Formula	Case	Method	Remark	Result
the first intermediate in the aqueous cleavage of the Si-O bond of Si(OSiH3)F2-OSiH3 (a cluster model of SiO2) by H3PO4 with H3O⁺	3 further explicit waters, etchant at 1 mol/L, its parts already together, associative path; at this point: adduct	ωB97M-V/SMD//B3LYP-D4	-	Si-O Wiberg bond order (bond to the leaving group) 0.67; IAO atomic charge at the Si centre 1.96 e; charge of the departing O atom in the intrinsic atomic orbital basis -1.00 e
third transition state in the aqueous cleavage of the Si-O bond of SiF-O at a corner of the cage Si4O6, whose other corners bear H (a cluster model of SiO2) by water	3 further explicit waters, in pure water, associative path; at this point: Si-O breaks and H transfer	ωB97M-V/SMD//B3LYP-D4	-	Si-O Wiberg bond order (bond to the leaving group) 0.34; IAO atomic charge at the Si centre 1.92 e; charge of the departing O atom in the intrinsic atomic orbital basis -0.94 e
third transition state in the aqueous cleavage of the Si-O bond of SiF3-OSiH3 (a cluster model of SiO2) by water	3 further explicit waters, in pure water, associative path; at this point: Si-O breaks and H transfer	ωB97M-V/SMD//B3LYP-D4	-	Si-O Wiberg bond order (bond to the leaving group) 0.13; IAO atomic charge at the Si centre 2.08 e; charge of the departing O atom in the intrinsic atomic orbital basis -0.89 e
the second transition state in the aqueous cleavage of the Si-O bond of SiH2(OSiH3)-OSiH3 (a cluster model of hydrogen silsesquioxane) by H3PO4	3 further explicit waters, etchant at 1 mol/L, associative path; at this point: H transfer	ωB97M-V/SMD//B3LYP-D4	-	Si-O Wiberg bond order (bond to the leaving group) 0.40; IAO atomic charge at the Si centre 1.33 e; charge of the departing O atom in the intrinsic atomic orbital basis -0.93 e
first transition state in the aqueous cleavage of the Si-O bond of Si(CH3)(OH)2-OSiH3 (a cluster model of a low-k organosilicate) by NH2O⁻	3 further explicit waters, etchant at 1 mol/L, associative path; at this point: Si-O forms	ωB97M-V/SMD//B3LYP-D4	-	Si-O Wiberg bond order (bond to the leaving group) 0.60; IAO atomic charge at the Si centre 1.77 e; charge of the departing O atom in the intrinsic atomic orbital basis -1.04 e; WBI of the forming Si–O bond 0.25
second transition state in the aqueous cleavage of the Si-O bond of SiF3-OB(OH)3⁻ (a cluster model of borosilicate glass) by HF2⁻	3 further explicit waters, etchant at 1 mol/L, associative path; at this point: Si-O forms and H transfer	ωB97M-V/SMD//B3LYP-D4	continuum solvation is poor at so high a charge	Si-O Wiberg bond order (bond to the leaving group) 0.64; IAO atomic charge at the Si centre 2.02 e; charge of the departing O atom in the intrinsic atomic orbital basis -0.84 e; WBI of the forming Si–O bond 0.08
first transition state in the aqueous cleavage of the Si-O bond of Si(OH)3-OCH3 (a cluster model of deposited SiO2) by OH⁻	3 further explicit waters, etchant at 1 mol/L, associative path; at this point: Si-O forms	ωB97M-V/SMD//B3LYP-D4	-	Si-O Wiberg bond order (bond to the leaving group) 0.65; IAO atomic charge at the Si centre 1.88 e; charge of the departing O atom in the intrinsic atomic orbital basis -0.78 e; WBI of the forming Si–O bond 0.21
third transition state in the aqueous cleavage of the Si-O bond of Si(OH)F2-OSiH3 (a cluster model of SiO2) by HF with H3O⁺	3 further explicit waters, etchant at 1 mol/L, its parts already together, associative path; at this point: Si-O breaks	ωB97M-V/SMD//B3LYP-D4	-	Si-O Wiberg bond order (bond to the leaving group) 0.10; IAO atomic charge at the Si centre 2.10 e; charge of the departing O atom in the intrinsic atomic orbital basis -0.89 e
second transition state in the aqueous cleavage of the Si-O bond of Si((CH2)3NH2)(OH)2-OSiH3 (a cluster model of a low-k film or a silane's monolayer) by HF2⁻	3 further explicit waters, etchant at 1 mol/L, associative path; at this point: Si-O breaks	ωB97M-V/SMD//B3LYP-D4	-	Si-O Wiberg bond order (bond to the leaving group) 0.22; IAO atomic charge at the Si centre 1.83 e; charge of the departing O atom in the intrinsic atomic orbital basis -1.05 e
intermediate in the aqueous cleavage of the Si-O bond of Si(OH)3-OB(OH)2 (a cluster model of borosilicate glass) by OH⁻	3 further explicit waters, etchant at 1 mol/L, associative path; at this point: adduct	ωB97M-V/SMD//B3LYP-D4	-	Si-O Wiberg bond order (bond to the leaving group) 0.61; IAO atomic charge at the Si centre 1.87 e; charge of the departing O atom in the intrinsic atomic orbital basis -0.89 e
second intermediate in the aqueous cleavage of the Si-O bond of Si(OSiH3)F2-OSiH3 (a cluster model of SiO2) by HF with H3O⁺	3 further explicit waters, etchant at 1 mol/L, its parts already together, associative path; at this point: adduct	ωB97M-V/SMD//B3LYP-D4	-	Si-O Wiberg bond order (bond to the leaving group) 0.44; IAO atomic charge at the Si centre 2.02 e; charge of the departing O atom in the intrinsic atomic orbital basis -0.85 e
third intermediate in the aqueous cleavage of the Si-O bond of Si(NHSiH3)2(OH)-OSiH3 (a cluster model of silicon oxynitride) by H3PO4	3 further explicit waters, etchant at 1 mol/L, associative path; at this point: adduct	ωB97M-V/SMD//B3LYP-D4	-	Si-O Wiberg bond order (bond to the leaving group) 0.61; IAO atomic charge at the Si centre 1.77 e; charge of the departing O atom in the intrinsic atomic orbital basis -1.03 e
second transition state in the aqueous cleavage of the Si-O bond of Si(OSiH3)2(CH3)-OSiH3 (a cluster model of a low-k organosilicate) by HF2⁻ with NH4⁺	3 further explicit waters, etchant at 1 mol/L, its parts already together, associative path; at this point: Si-O breaks and H transfer	ωB97M-V/SMD//B3LYP-D4	-	Si-O Wiberg bond order (bond to the leaving group) 0.26; IAO atomic charge at the Si centre 1.82 e; charge of the departing O atom in the intrinsic atomic orbital basis -0.89 e
first transition state in the aqueous cleavage of the Si-O bond of Si(CH3)-O at a corner of the cage Si4O6, whose other corners bear H (a cluster model of a low-k organosilicate) by F⁻	3 further explicit waters, etchant at 1 mol/L, associative path; at this point: Si-F forms	ωB97M-V/SMD//B3LYP-D4	-	Si-O Wiberg bond order (bond to the leaving group) 0.63; IAO atomic charge at the Si centre 1.77 e; charge of the departing O atom in the intrinsic atomic orbital basis -1.02 e; WBI of the forming Si–F bond 0.14
the second transition state in the aqueous cleavage of the Si-O bond of Si(OH)F2-OSiH3 (a cluster model of SiO2) by HF2⁻	6 further explicit waters, etchant at 1 mol/L, associative path; at this point: Si-F forms and H transfer	ωB97M-V/SMD//B3LYP-D4	-	Si-O Wiberg bond order (bond to the leaving group) 0.64; IAO atomic charge at the Si centre 1.97 e; charge of the departing O atom in the intrinsic atomic orbital basis -1.04 e; WBI of the forming Si–F bond 0.12
third transition state in the aqueous cleavage of the Si-O bond of SiF3-OAs(OH)2 (a cluster model of arsenic-doped oxide) by HF2⁻	3 further explicit waters, etchant at 1 mol/L, associative path; at this point: Si-O breaks	ωB97M-V/SMD//B3LYP-D4	-	Si-O Wiberg bond order (bond to the leaving group) 0.64; IAO atomic charge at the Si centre 2.01 e; charge of the departing O atom in the intrinsic atomic orbital basis -0.93 e
first intermediate in the aqueous cleavage of the Si-O bond of Si(OH)3-OSi(OH)F2 (a cluster model of SiO2) by acid hydrolysis with H3O⁺	3 further explicit waters, etchant at 1 mol/L, associative path; at this point: adduct	ωB97M-V/SMD//B3LYP-D4	-	Si-O Wiberg bond order (bond to the leaving group) 0.59; IAO atomic charge at the Si centre 1.91 e; charge of the departing O atom in the intrinsic atomic orbital basis -1.03 e
first transition state in the aqueous cleavage of the Si-O bond of SiF3-OSiH3 (a cluster model of SiO2) by HF with H3PO4	3 further explicit waters, etchant at 1 mol/L, its parts already together, associative path; at this point: Si-F forms and H transfer	ωB97M-V/SMD//B3LYP-D4	-	Si-O Wiberg bond order (bond to the leaving group) 0.80; IAO atomic charge at the Si centre 2.11 e; charge of the departing O atom in the intrinsic atomic orbital basis -1.01 e; WBI of the forming Si–F bond 0.06
the third transition state in the aqueous cleavage of the Si-O bond of Si(OH)3-OZr(OH)3 (a cluster model of a silicate of Zr) by OH⁻	3 further explicit waters, etchant at 1 mol/L, associative path; at this point: Si-O breaks	ωB97M-V/SMD//B3LYP-D4	-	Si-O Wiberg bond order (bond to the leaving group) 0.23; IAO atomic charge at the Si centre 1.89 e; charge of the departing O atom in the intrinsic atomic orbital basis -0.87 e
fourth transition state in the aqueous cleavage of the Si-O bond of SiF-O at a corner of the cage Si4O6, whose other corners bear H (a cluster model of SiO2) by H3PO4	3 further explicit waters, etchant at 1 mol/L, associative path; at this point: Si-O breaks	ωB97M-V/SMD//B3LYP-D4	-	Si-O Wiberg bond order (bond to the leaving group) 0.19; IAO atomic charge at the Si centre 1.89 e; charge of the departing O atom in the intrinsic atomic orbital basis -0.88 e
second transition state in the aqueous cleavage of the Si-O bond of Si(OH)F2-OSiH3 (a cluster model of SiO2) by OH⁻ with N(CH3)4⁺	3 further explicit waters, etchant at 1 mol/L, its parts already together, associative path; at this point: Si-O breaks	ωB97M-V/SMD//B3LYP-D4	-	Si-O Wiberg bond order (bond to the leaving group) 0.14; IAO atomic charge at the Si centre 2.01 e; charge of the departing O atom in the intrinsic atomic orbital basis -1.03 e
the first transition state in the aqueous cleavage of the Si-O bond of SiH(OSiH3)2-OSiH3 (a cluster model of hydrogen silsesquioxane) by HF	3 further explicit waters, etchant at 1 mol/L, associative path; at this point: Si-F forms and H transfer	ωB97M-V/SMD//B3LYP-D4	-	Si-O Wiberg bond order (bond to the leaving group) 0.67; IAO atomic charge at the Si centre 1.64 e; charge of the departing O atom in the intrinsic atomic orbital basis -1.00 e; WBI of the forming Si–F bond 0.25
first transition state in the aqueous cleavage of the Si-O bond of Si(OSiH3)2(SiH3)-OSiH3 (a cluster model of silicon's native oxide) by F⁻	3 further explicit waters, etchant at 1 mol/L, associative path; at this point: Si-F forms	ωB97M-V/SMD//B3LYP-D4	-	Si-O Wiberg bond order (bond to the leaving group) 0.71; IAO atomic charge at the Si centre 1.50 e; charge of the departing O atom in the intrinsic atomic orbital basis -1.00 e; WBI of the forming Si–F bond 0.18
the first transition state in the aqueous cleavage of the Si-O bond of SiF3-OSiH3 (a cluster model of SiO2) by water (helped by H2SO4)	3 further explicit waters, etchant at 1 mol/L, its parts already together, associative path; at this point: Si-O forms	ωB97M-V/SMD//B3LYP-D4	-	Si-O Wiberg bond order (bond to the leaving group) 0.77; IAO atomic charge at the Si centre 2.08 e; charge of the departing O atom in the intrinsic atomic orbital basis -1.02 e; WBI of the forming Si–O bond 0.22
first intermediate in the aqueous cleavage of the Si-O bond of SiF3-OSi(NH2)3 (a cluster model of silicon oxynitride) by water (helped by H3PO4)	3 further explicit waters, etchant at 1 mol/L, associative path; at this point: adduct	ωB97M-V/SMD//B3LYP-D4	-	Si-O Wiberg bond order (bond to the leaving group) 0.68; IAO atomic charge at the Si centre 2.05 e; charge of the departing O atom in the intrinsic atomic orbital basis -1.02 e
second intermediate in the aqueous cleavage of the Si-O bond of Si(OSiH3)2(NH2)-OSiH3 (a cluster model of silicon oxynitride) by H3PO4	3 further explicit waters, etchant at 1 mol/L, associative path; at this point: adduct	ωB97M-V/SMD//B3LYP-D4	-	Si-O Wiberg bond order (bond to the leaving group) 0.59; IAO atomic charge at the Si centre 1.79 e; charge of the departing O atom in the intrinsic atomic orbital basis -1.02 e
Si(OSiH3)2(CH3)-OSiH3 in water	initial state, bond at the dash not yet attacked	ωB97M-V/SMD//B3LYP-D4	-	Si-O Wiberg bond order (bond to the leaving group) 0.72; IAO atomic charge at the Si centre 1.84 e; charge of the departing O atom in the intrinsic atomic orbital basis -1.01 e; energy of the highest occupied molecular orbital -10.901 eV; E_LUMO (possibly a diffuse state) 0.839 eV
the third transition state in the aqueous cleavage of the Si-O bond of SiF2-O in the ring SiF2O(SiH2O)3 (a cluster model of SiO2) by F⁻	3 further explicit waters, etchant at 1 mol/L, associative path; at this point: 3 H transfers	ωB97M-V/SMD//B3LYP-D4	-	Si-O Wiberg bond order (bond to the leaving group) 0.46; IAO atomic charge at the Si centre 1.91 e; charge of the departing O atom in the intrinsic atomic orbital basis -0.98 e
1st TS of Si-O scission in SiO2 wet etching (etchant HF, water solvent, cluster model Si(OSiH3)F2-OSiH3)	2 further explicit waters, etchant at 1 mol/L, associative path; at this point: Si-F forms and H transfer	ωB97M-V/SMD//B3LYP-D4	-	Si-O Wiberg bond order (bond to the leaving group) 0.75; IAO atomic charge at the Si centre 2.02 e; charge of the departing O atom in the intrinsic atomic orbital basis -1.01 e; WBI of the forming Si–F bond 0.19
first intermediate in the aqueous cleavage of the Si-O bond of Si(OH)F2-OSi(OH)3 (a cluster model of SiO2) by acid hydrolysis with H3O⁺	3 further explicit waters, etchant at 1 mol/L, associative path; at this point: adduct	ωB97M-V/SMD//B3LYP-D4	-	Si-O Wiberg bond order (bond to the leaving group) 0.69; IAO atomic charge at the Si centre 2.01 e; charge of the departing O atom in the intrinsic atomic orbital basis -1.02 e
second TS in the Si-O bond-breaking reaction of the SiO2 model cluster Si(OH)F2-OSiH3 with H2F3⁻(aq)	3 further explicit waters, etchant at 1 mol/L, associative path; at this point: H transfer	ωB97M-V/SMD//B3LYP-D4	-	Si-O Wiberg bond order (bond to the leaving group) 0.67; IAO atomic charge at the Si centre 2.01 e; charge of the departing O atom in the intrinsic atomic orbital basis -1.02 e
first transition state in the aqueous cleavage of the Si-O bond of Si(OH)3-OB(OH)2 (a cluster model of borosilicate glass) by acid hydrolysis with H3O⁺	3 further explicit waters, etchant at 1 mol/L, associative path; at this point: Si-O forms and H transfer	ωB97M-V/SMD//B3LYP-D4	-	Si-O Wiberg bond order (bond to the leaving group) 0.46; IAO atomic charge at the Si centre 1.90 e; charge of the departing O atom in the intrinsic atomic orbital basis -0.76 e; WBI of the forming Si–O bond 0.36